Computed values

a free-standing (111) film of 6 cation layers cut from polar orthorhombic (Pca21) Hf0.5Zr0.5O2, polar axis c, Hf and Zr in alternate planes, with 1 × (OH⁻ added on the positive face and H⁺ added on the negative face), doped with 2 Y for Hf and 1 O vacancy per 45 Å² cell, dopants in the outermost cation layer at the polarization's positive face; r2SCAN+rVV10 (remark: not checked against measurements; includes a lasting rearrangement of the host); ECN_av(Y): 6.05; avg. bond length (Y): 2.298 angstrom; average net Bader charge per Y atom: 2.25 e; minimum distance between yttrium atoms: 3.51 angstrom; minimum Y–oxygen vacancy separation: 3.48 angstrom; mean per-bond change in bond vector at large distances from the dopants: 0.00 angstrom